{"formula": "Ag₂MgGeO₄", "sg": "Pc", "xc": "HSE06", "heat of formation [eV/atom]": -1.40}
{"formula": "ScBr", "sg": "R-3m", "xc": "r²SCAN", "remark": "the magnetic order is undecided", "maximum magnetic moment on an individual atom [μ_B]": 0.42, "saturation magnetisation μ_0M_s [T]": 0.18, "absolute DOS spin polarization at E_F [%]": 71, "energy by which FM order is favored over the best competing order [meV per magnetic atom]": 0.0}